We ran the Wannier-Mott model (on r²SCAN's masses and permittivity) on Hg2SnSe4 [Pc, #7] and found that its radius of the exciton by the Wannier-Mott model is 60.7 Å and its binding energy of the exciton by the Wannier-Mott model is 0.014 eV. When ordered CuGa0.5Al0.5Te2 [I-4, #82] is calculated with the Wannier-Mott model (on r²SCAN's masses and permittivity), the radius of the exciton by the Wannier-Mott model is 64.2 Å and the binding energy of the exciton by the Wannier-Mott model is 0.011 eV. When Sr2PbO4-type Cd2SnO4 is calculated with the Wannier-Mott model (on r²SCAN's masses and permittivity), the radius of the exciton by the Wannier-Mott model is 14.9 Å and the binding energy of the exciton by the Wannier-Mott model is 0.103 eV. We ran the Wannier-Mott model (on r²SCAN's masses and permittivity) on γ-InSe and found that its radius of the exciton by the Wannier-Mott model is 57.7 Å and its binding energy of the exciton by the Wannier-Mott model is 0.016 eV. When delta-GaSe [P63mc, #186] is calculated with the Wannier-Mott model (on r²SCAN's masses and permittivity), the radius of the exciton by the Wannier-Mott model is 37.0 Å and the binding energy of the exciton by the Wannier-Mott model is 0.029 eV. When spinel ZnAl2Se4 is calculated with the Wannier-Mott model (on r²SCAN's masses and permittivity), the radius of the exciton by the Wannier-Mott model is 20.5 Å and the binding energy of the exciton by the Wannier-Mott model is 0.050 eV. We ran the Wannier-Mott model (on r²SCAN's masses and permittivity) on Mg2AsBr [I-42d, #122] and found that its radius of the exciton by the Wannier-Mott model is 15.4 Å and its binding energy of the exciton by the Wannier-Mott model is 0.097 eV. When Ge2SbTe2I3 [R3m, #160] is calculated with the Wannier-Mott model (on r²SCAN's masses and permittivity), the radius of the exciton by the Wannier-Mott model is 24.1 Å and the binding energy of the exciton by the Wannier-Mott model is 0.023 eV. We ran the Wannier-Mott model (on r²SCAN's masses and permittivity) on chalcopyrite CuGaTe2 and found that its radius of the exciton by the Wannier-Mott model is 114.6 Å and its binding energy of the exciton by the Wannier-Mott model is 0.005 eV. When Cu2SiTe2S [Cc, #9] is calculated with the Wannier-Mott model (on r²SCAN's masses and permittivity), the radius of the exciton by the Wannier-Mott model is 48.4 Å and the binding energy of the exciton by the Wannier-Mott model is 0.010 eV. We ran the Wannier-Mott model (on r²SCAN's masses and permittivity) on Ga3PTe3 [Pc, #7] and found that its radius of the exciton by the Wannier-Mott model is 75.4 Å and its binding energy of the exciton by the Wannier-Mott model is 0.009 eV. When KGe2H [P3m1] is calculated with the Wannier-Mott model (on r²SCAN's masses and permittivity), the radius of the exciton by the Wannier-Mott model is 83.4 Å and the binding energy of the exciton by the Wannier-Mott model is 0.010 eV. When Cu2ZnGa2Se5 [C2, #5] is calculated with the Wannier-Mott model (on r²SCAN's masses and permittivity), the radius of the exciton by the Wannier-Mott model is 77.5 Å and the binding energy of the exciton by the Wannier-Mott model is 0.010 eV. When Ga8P6Se2S [C2221] is calculated with the Wannier-Mott model (on r²SCAN's masses and permittivity), the radius of the exciton by the Wannier-Mott model is 37.3 Å and the binding energy of the exciton by the Wannier-Mott model is 0.023 eV. When K2ZnSnSe4 [I-4] is calculated with the Wannier-Mott model (on r²SCAN's masses and permittivity), the radius of the exciton by the Wannier-Mott model is 12.8 Å and the binding energy of the exciton by the Wannier-Mott model is 0.110 eV. We ran the Wannier-Mott model (on r²SCAN's masses and permittivity) on weissbergite (TlSbS2) [P-1] and found that its radius of the exciton by the Wannier-Mott model is 20.4 Å and its binding energy of the exciton by the Wannier-Mott model is 0.036 eV.